DFT results

Q: What does a mean-field microkinetic model on r2SCAN+rVV10//rev-vdW-DF2 (worse than guessing on published processes) give for thermal Ru ALD on Ru(0001) using (ethylbenzene)(1,3-butadiene)Ru(0) and (CH<sub>3</sub>)<sub>3</sub>CNH<sub>2</sub> (doses: 10 Pa for 2 s then 100 Pa for 10 s, with 5 s purges, PhEt: ethylbenzene) (remark: this model missed its lab check; the precursor already loosens a ligand as it lands; the model has no sink for the precursor's carbon, so any that stays limits growth; no growth of Ru, with solid C favoured; that may be false, as this functional puts deposition too far uphill)?
A: The net growth per cycle (GPC) of Ru at 100 °C is 0.00 atoms/nm², the net growth per cycle (GPC) of Ru at 200 °C is 0.00 atoms/nm², the net growth per cycle (GPC) of Ru at 300 °C is 0.00 atoms/nm² and the net growth per cycle (GPC) of Ru at 400 °C is 0.00 atoms/nm².